1. CsGaSe2 [C2/c]: PET-OMat-S+D3(BJ) (machine-learned potential) formation enthalpy -0.98 eV per atom
2. MgCaSe2 [R3m]: GAM formation enthalpy -1.09 eV per atom
3. Sc3OsRuAu [I4/mmm]: rVV10 (remark: doubtful: it includes the strain energy of another functional's geometry) formation enthalpy -0.66 eV per atom
4. Ca2Bi2O7 [C2/m]: r2SCAN meta-GGA formation enthalpy -1.73 eV per atom
5. Al3Ru2 [P-3m1]: optB88-vdW formation enthalpy -0.49 eV per atom
6. HgSbP [Cm]: HSE06+D3(BJ) (remark: doubtful: it includes the strain energy of another functional's geometry) formation enthalpy 0.18 eV per atom
7. In2SiSTe2 [P3m1]: DFT (PBEsol) (remark: doubtful: it relaxed to a cell whose proportions differ from the given one's by over 8%) formation enthalpy -0.15 eV per atom
8. TaTiGeSi3 [C2]: DFT (PBEsol) formation enthalpy -0.56 eV per atom
9. Ba2TaSnO6 [P4/mmm]: r2SCAN meta-GGA formation enthalpy -2.80 eV per atom
10. TiAg5 [P4/mmm]: RPA@r2SCAN formation enthalpy 0.04 eV per atom
11. ScWF6 [Fm-3m]: DFT (PBEsol) formation enthalpy -2.79 eV per atom
12. RaAuOF [P4/nmm]: DFT-LDA formation enthalpy -1.90 eV per atom